DFT results

Crystal; Symmetry; Case; Method; Remark; Mean atomic volume [Å³/atom]
GeO4Si; Cmmm; -; PBE; -; 9
BiSb3Te6; R3m; -4.5% biaxial strain in the (0001) plane; CHGNet 0.3.0+D3(BJ) (machine-learned potential); -; 31
η-Hf3N2; -; -; PET-MAD-S 1.6 (machine-learned potential); -; 14
BiMg2; P6/mmm; -; SevenNet-l3i5 (machine-learned potential); doubtful: it relaxed to a cell whose proportions differ from the given one's by over 8%; 26
C3N3Ru2Ta4; P-62m; -3% biaxial strain in the (10-10) plane; PBEsol; -; 10
CSi3; P3m1; -; MEAM (force field); doubtful: it relaxed to a cell whose proportions differ from the given one's by over 8%; 15
CoNi3; R-3m; -1.5% uniaxial strain along [0001]; PBEsol; -; 10
CaO6PbSn2; I-42m; -; r2SCAN; -; 13